crystal	space group	functional	result
GaSi	P-1	r²SCAN	ρ_calc 4.01 g cm⁻³; formation energy with respect to competing phases 43 meV atom⁻¹; E_coh 3.71 eV/atom
VWSi2	Cmme	r²SCAN	ρ_calc 8.96 g cm⁻³; formation energy with respect to competing phases 96 meV atom⁻¹; E_coh 5.83 eV/atom; total density of states (TDOS) at EF 0.38 per eV per atom